* Re on Zr's site in amorphous ZrB2, mean over sites: PBEsol on r2SCAN geometries (remark: not checked against measurements; a learned potential made the glass; the electronic state varies in some hops; sites were chosen for an easy hop of the host's atom) barrier to hop into a neighbouring Zr vacancy 2.54 eV, activation energy of the vacancy hop relative to Zr's own (barrier difference less binding) 0.99 eV
* rutile TiO2 (space group P42/mnm), Al on Ti's site next to interstitial H, charge +1, spin 1/2, about C1 symmetry, nucleus: O with 2 Ti at 1.85 to 2.06 Å and 1 Al at 1.95 Å, 2.68 Å from the atom with the most spin: r2SCAN on HSE06 geometries (remark: in a test radical the isotropic part was over 25% off the all-electron value) isotropic ¹⁷O hyperfine coupling a -8.27 MHz, axial ¹⁷O hyperfine coupling b (A∥ = a + 2b) -5.49 MHz
* amorphous oxide of In and Zn in the atomic ratio 1:2, Zn atom (bonded to 4 O; 3.45 Å from the defect) at an O vacancy (charge 0; the missing O was bonded to 1 In and 3 Zn; nearest metals Zn at 1.6 Å, In at 1.6 Å, Zn at 2.2 Å, Zn at 2.8 Å and In at 3.3 Å): LAK on r2SCAN geometries (remark: such values missed their lab check; a learned potential made the glass; it may ionize in a larger cell; the sign means little, as η is near 1) quadrupole coupling C_Q of ⁶⁷Zn -10.1 MHz
* polar orthorhombic HfO$_2$ (space group 29) with cation-site Be at 3.12% and compensating O vacancies on 1.56% of the O sublattice, (111) film, biaxial strain ε = -2%, one Hf$_{31}$BeO$_{63}$ quasirandom cell, lowest-lying unconstrained +P to −P path found, 32 f.u.: DFT (PBEsol) (remark: not checked against measurements) switching barrier 32.7 meV per formula unit
* amorphous oxide of In and Zn in the atomic ratio 5:1, 12 O atoms (those within 4 Å of the defect) at an O vacancy holding one H (charge +1; as H on metal; the missing O was bonded to 3 In; nearest metals In at 1.9 Å, In at 2.0 Å, In at 2.1 Å, Zn at 3.5 Å and In at 3.5 Å): r2SCAN meta-GGA (remark: not checked against measurements; a learned potential made the glass; without the cell's charged background, about 0.2 eV higher per unit of positive charge) mean initial-state O 1s binding-energy shift (relative to the same atoms without the defect) -0.12 eV
* gaseous WO2(NMe2)2, name: bis(dimethylamido)dioxotungsten: G0W0@ωB97X-D3(BJ)//ωB97X-D3(BJ) (remark: not checked against measurements) binding energy of occupied level 7 (counted from the highest, with levels of like energy grouped) 12.5 eV, binding energy of occupied level 8 (counted from the highest, with levels of like energy grouped) 12.8 eV, binding energy of occupied level 9 (counted from the highest, with levels of like energy grouped) 13.1 eV, binding energy of occupied level 10 (counted from the highest, with levels of like energy grouped) 13.6 eV, binding energy of occupied level 11 (counted from the highest, with levels of like energy grouped) 13.6 eV, binding energy of occupied level 12 (counted from the highest, with levels of like energy grouped) 14.4 eV
* non-crystalline HfO$_2$ with 6.7 surface OH per nm², reaction O-H* + TaCl5 → O-TaCl4* + HCl (first ligand exchange), slab model with a 1.19 nm² lateral cell: r2SCAN+rVV10 (remark: one patch of a glass that a learned potential made; other bonds change too) zero-point correction to the adsorption energy before reaction 0.07 eV
* V_O near the interface of SiO$_2$ on Si$_{0.5}$Ge$_{0.5}$(001), Si$_{0.5}$Ge$_{0.5}$ lattice-matched in plane to Si, 5.7 Å into the amorphous SiO2 from interface 1, total charge 0, reaction: Si-Si + H2 → Si-H + H-Si: HISS (remark: one path at one site in one model; not checked against measurements) energy of the transition state relative to the neutral site alone and H2 in the gas 2.37 eV, energy of the final state relative to the neutral site alone and H2 in the gas -1.64 eV
* indium phosphide (InP) (space group No. 216), ordered Sb-for-P substitution (1 per 8 P sites), charge-neutral In$_8$P$_7$Sb cell with F-43m symmetry, sheared on the (111) plane in the [11-2] direction, remaining stresses relaxed to zero: r2SCAN meta-GGA strain normal to the plane (at 21% shear strain) -0.3 %, strain normal to the plane (at 24.5% shear strain) -0.5 %, strain normal to the plane (at 28% shear strain) -0.8 %, strain normal to the plane (at 29.8% shear strain) -0.9 %, strain normal to the plane (at 31.5% shear strain) -1.1 %, strain normal to the plane (at 33.2% shear strain) -1.2 %
* theta-aluminum oxide, Ca in an interstitial position, ground-state configuration along the migration path: r2SCAN meta-GGA (remark: not checked against measurements) relaxation volume (charge +2, Fermi level at the valence band top) 19.0 Å³, relaxation volume (charge +2, Fermi level at the conduction band bottom) 33.4 Å³
* (001) superlattice composed of the perovskites SrTiO$_3$ and SrHfO$_3$, 1 then 3 cation planes per repeat, zero-stress cell, Pc (No. 7): HSE06 on r2SCAN+rVV10 geometries (remark: not checked against measurements) theoretical band gap 4.46 eV
* F-terminated bixbyite Y$_2$O$_3$(111) (3.1 F nm⁻²), reaction Y* + 3 F* + 2 Ga(NMe2)3(g) → Y vacancy + YF(NMe2)2(g) + 2 GaF(NMe2)2(g) at a top Y atom (originally bonded to 3 O and 3 F), periodic surface cell, 1.94 nm² in area: ωB97M-V//r2SCAN+rVV10 (remark: r2SCAN+rVV10 missed its lab check on which materials etch) overall reaction energy per atom removed 10.52 eV
* α-cristobalite SiO2(101) with 4.9 single silanols per nm², band of the O-H stretch of weakly hydrogen-bonded OH bonded to Si (one mode per cell) at the reacting site before the step O-HfCl3* + H → O-HfCl2* + HCl (earlier: HfCl4 binds at O-H and loses Cl as HCl), 1.6 nm² cell: DFT (PBEsol) mean length of the stretching bonds 0.979 Å
* reaction Al(EtCp)(CH3)* → Al(EtCp)* + CH3* on Al/Ru-terminated RuAl(110): r2SCAN+rVV10//rev-vdW-DF2 (remark: the same calculation in rev-vdW-DF2 missed its lab check; an adsorbate's ring lies on the surface, and has nearly left its metal; the slab's lower magnetic state isn't used) activation barrier from the adsorbed reactant 0.57 eV
* amorphous oxide of Ga and Zn in the atomic ratio 1:2, O atom (bonded to 3 Zn; 2.81 Å from the defect) at an O vacancy with one H 3.9 Å away (charge -1; as H on metal; the missing O was bonded to 1 Ga and 3 Zn; the metals nearest to the vacant site are Zn at 1.5 Å, Zn at 1.6 Å, Zn at 1.8 Å, Zn at 2.0 Å and Zn at 3.3 Å): r2SCAN meta-GGA (remark: not checked against measurements; a learned potential made the glass; metals trap two of the electrons, and in HSE06 such forms are almost never as stable as charge +1; without the cell's charged background, about 0.2 eV higher per unit of positive charge; with the core hole its sign may differ) initial-state O 1s binding-energy shift (relative to its element's mean in the defect-free film) -0.45 eV, initial-state O 1s binding-energy shift (relative to the same atom without the defect) 0.08 eV
* a shorted capacitor of polar (Pca21) Hf0.5Zr0.5O2 (001) between Ti-ended TiN(111) electrodes, 8 cation planes thick, ordered alloy, rock-salt TiN strained to fit the film, abrupt single-domain model, polarization counted from cubic fluorite, with 1 O removed for each outermost cation at its top interface, polarized toward the top interface: spin-polarized r2SCAN+rVV10 on geometries relaxed without spin (remark: the same calculation in HSE06 missed its lab check; a band edge is near the Fermi level in r2SCAN+rVV10, so carriers may spill into the film; electrons in the film probably pin an interface's barrier) electron barrier (interface that the polarization points toward) 0.13 eV
* splitting of adsorbed SiBr$_4$ into adsorbed SiBr$_3$ and one bromine adatom on Si-terminated Mo$_3$Si(110) with silicon predeposited at an areal density of 11.8 atoms/nm², slab area 1.35 × 10⁻¹⁴ cm² per cell: harmonic transition-state theory on optB88-vdW//rev-vdW-DF2 (remark: the same calculation in rev-vdW-DF2 missed its lab check on clean surfaces' barriers; the surface itself rearranges; the saddle is mainly another motion than the bond's breaking) log10 of the backward rate constant in s⁻¹ (300 °C, per site at unit coverages) 0.2
* bare Ti(0001), Cl atom (bonded to 3 Ti of the surface) of the adsorbed product of the step MoCl5 → MoCl4* + Cl*, coverage 0.84 per nm²: r2SCAN on r2SCAN+rVV10 geometries (remark: the product may have lower forms) Bader charge of Cl (ground state) -0.76 e, Bader charge of Cl (with the core hole, counting its charge) -0.15 e, adsorbate's gain of Bader electrons with the core hole (which overstates the charge transfer) 0.48
* hafnon (hafnium silicate), H in an interstitial position neighboring Si on the Hf site, charge 0, spin 1/2, about C1 symmetry, nucleus: O with 1 Si at 1.61 Å and 1 Hf at 2.05 Å, 2.47 Å from the atom with the most spin: HSE06 hybrid DFT (remark: this charge is never the stable one) principal ¹⁷O hyperfine value (smallest in size) -20.3 MHz, principal ¹⁷O hyperfine value (middle in size) -20.4 MHz, principal ¹⁷O hyperfine value (largest in size) -38.9 MHz, core-polarization part of the isotropic ¹⁷O hyperfine coupling 4.51 MHz
* h-boron nitride (space group No. 194), N-site C neighboring B on the N site, at the measured lattice, charge 0, spin 1/2, about C1 symmetry, nucleus: B with 3 B at 1.59 to 1.76 Å and 1 C at 1.87 Å, part of the defect and with the most spin: r2SCAN on HSE06 geometries quadrupole coupling eQVzz/h of ¹¹B -3.77 MHz, net spin on the atom (in its Voronoi cell) 0.391 electrons
* α-AlF3(11-20), ligand transfer F* + HI → I* + HF, which hands I to a top Al atom (originally bonded to 5 F), 1.39 nm² cell: transition-state theory on RPBE//r2SCAN+rVV10 (remark: r2SCAN+rVV10 missed its lab check on barriers; the products lie above the transition state) log10 of the rate of crossing the barrier in s⁻¹ (from the gas at 1 Torr, per free site, 150 °C) -2.8, log10 of the rate of crossing the barrier in s⁻¹ (from the gas at 1 Torr, per free site, 250 °C) -1.9, log10 of the rate of crossing the barrier in s⁻¹ (from the gas at 1 Torr, per free site, 350 °C) -1.2
* substitutionally C-doped InAlP$_2$ (P-4m2, 6.25% of P sites, 1.4×10²¹ cm⁻³), ordered alloy, neutral dopants in a periodic supercell, undoped r2SCAN lattice parameters, without SOC: TASK on r2SCAN geometries (remark: the same calculation in HSE06 missed its lab check) optical effective mass (undoped host with as many holes in jellium) 0.684 m_e, unscreened plasma energy (undoped host with as many holes in jellium) 1.66 eV
* In–As bond oxidation in In(OH)$_2$(H$_2$O)-AsH$_2$ (InAs cluster model) by aqueous H$_2$O$_2$, 1 extra explicit H2O, 1 M etchant, multistep oxidation: B3LYP-D4/C-PCM (remark: this method missed its lab check; the metal has fewer neighbors than in many solids, so may react far more easily than its film; the metal may hold too few waters; ωB97M-V's barriers on metals are below measured ones) Gibbs energy rise at 25 °C (between the two points that set ωB97M-V's barrier) 99.1 kJ/mol
* clean m-ZrO$_2$(-111), surface Zr atom (bonded to 6 O, and to C of the adsorbate; 0.7 Å below the adsorbate-free surface's top heavy atom; one of 2 alike) beside the adsorbed product of the step ZnEt* → Zn* + Et* (earlier: ZnEt2 dissociates at its bond to Et), 0.75 nm⁻² coverage: PBEsol ΔSCF on r2SCAN+rVV10 geometries (remark: its lab check passed, but had no case like this; the product may have lower forms; less sure for a transition metal in a compound) core-level Zr 3d5/2 binding-energy shift (relative to the substrate's own line) -0.39 eV